First-principles data

BaCa(CO3)2 (R-3) | r²SCAN | formation energy per atom -2.4 eV atom⁻¹
NiRhIr8 (P4/m) | r²SCAN | maximum on-site magnetic moment 0.62 Bohr magnetons | saturation magnetisation μ_0M_s 0.11 T | abs(P(EF)) 0.0 % | energy advantage of parallel spin alignment over the best alternative arrangement 6 meV per magnetic atom
Sr2ICl3 (Pn-3m) | r2SCAN+rVV10 | ρ 3.53 g/cm^3 | decomposition energy ΔEd (compound minus competing phases) 131 meV/atom | cohesive energy 4.12 eV atom⁻¹
SrCaPb2Te4 (P4/mmm) | r2SCAN, at 300 K with vibrations | equilibrium volume at 300 K (r2SCAN + phonons) 35.83 Å3/atom